According to HISS, an O vacancy near the interface of amorphous ZrO2 on amorphous Al2O3 (4.2 Å into the amorphous ZrO2 from interface 1, at a site bonded to 3 Zr) (remark: one site in one model; the glass itself may hold the carrier; a nearby site is lower; a lower state of another sort isn't counted; a lower structure may be missing; the same calculation in HSE06 missed its lab check) has a (+2/+1) charge transition level above the VBM of amorphous ZrO₂ of 4.86 eV.